Simulation summary

We ran r2SCAN+D3(BJ) on a nanosheet of monoclinic MoTaSe₄ in Cm, monoclinic (2 layers) (remark: doubtful: the gap is so narrow that the bands may be crossed or inverted) and found that its calculated band-gap energy is 0.0 eV.

We ran hybrid DFT (HSE06) on hexagonal InZnMg(112̄0) in P6̄m2, hexagonal (9.3 Å film) and found that its calculated band-gap energy is 0.0 eV.